DFT results

Task: estimate the PET-MAD-S 1.6 (machine-learned potential) result for Zr$_4$PdAu (P4/mmm, #123).
Answer: cell volume per atom 20.6 Å3/atom

Task: estimate the r²SCAN result for a Cl$_{\mathrm{S}}$ center (next to 1 Sn and 2 Ti) in a sheet of Hf$_2$Ti$_2$SnS$_{10}$ (substitution level 1/30).
Answer: substitution energy -1.01 eV

Task: estimate the LDA result for Ag$_2$N$_2$C$_2$SO (Pm, #6).
Answer: orientationally averaged effective hole mass (harmonic average) 0.799 m₀

Q: What does r²SCAN give for a neutral Mg$_{\mathrm{i}}$ center in MgY$_2$Sc (P4mm, #99) (simulation box of 32 atoms)?
A: The electronic density of states near the Fermi level (within about 0.4 eV) is 1.232 states/eV per atom.

Task: estimate the r2SCAN+D4 result for Cu$_2$Si (P$\bar{6}$2m, #189).
Answer: electronic density of states near the Fermi level (within about 0.4 eV) 0.239 states/eV per atom

Q: What does HSE06 give for a S$_{\mathrm{As}}$ center (site 1 of 2) in Ga$_2$Al$_2$As$_3$Sb (Cmm2, #35) (substitution level 1/12)?
A: The theoretical largest gap near E$_F$ is 0.857 eV and the theoretical gap between the highest occupied and lowest unoccupied levels is 0.000 eV.

Q: What does r2SCAN+rVV10 give for In$_3$AlN$_2$As$_2$ (Cm, #8)?
A: The electronic density of states near the Fermi level (within about 0.4 eV) is 0.115 states/eV per atom.

Task: estimate the vdW-DF2 result for a (010)-oriented surface of ordered Cd$_{0.75}$Hg$_{0.25}$Se (Pmn2$_1$, #31) (14.9 Å slab).
Answer: ionization energy 5.85 eV

Q: What does optPBE-vdW give for BaPdGeSi2 (I4mm) (remark: doubtful: it includes the strain energy of another functional's geometry)?
A: The heat of formation is -0.49 eV/atom.

Q: What does rSCAN give for a neutral C-on-Si antisite (site 6 of 10) in GeSi13C2 (Cm) (32-atom cell, from the pure elements) (remark: doubtful: it includes the strain energy of another functional's geometry)?
A: The E$_f$ is 1.15 eV.

Task: estimate the GGA-PBEsol result for a Cd$_{\mathrm{Sn}}$ center in Cu$_{10}$Sn$_3$ (P6$_3$/m, #176) (substitution level 1/6) (remark: doubtful).
Answer: substitution energy 0.05 eV

Task: estimate the r²SCAN result for a neutral Ta$_{\mathrm{Zr}}$ center in a sheet of Zr$_2$TaS$_6$ (simulation box of 27 atoms) (remark: doubtful: the cells may differ in a second way, such as a distortion that only some of them made, so their differences needn't come from the stated change).
Answer: electronic density of states near the Fermi level (within about 0.4 eV) 0.276 states/eV per atom